Compound, Case, Method, Remark, "Largest absolute site moment pointing against the main moment, in its PAW sphere [Bohr magnetons]", max. local moment magnitude (PAW sphere) [Bohr magnetons]
"single N atom on free-standing graphene, V6 vacancy (one missing hexagon)", where it lands, RPBE-D3(0) on r2SCAN+rVV10 geometries, -, 0.53, 0.53
one HF molecule on suspended graphene with a pore of one removed hexagon (six atoms), in its physisorption well, rev-vdW-DF2 on r2SCAN+rVV10 geometries, the molecule can also react with the sheet, 0.52, 0.52
"single O atom on free-standing graphene, V6 vacancy (one missing hexagon)", where it lands, rev-vdW-DF2 on r2SCAN+rVV10 geometries, -, 0.51, 0.51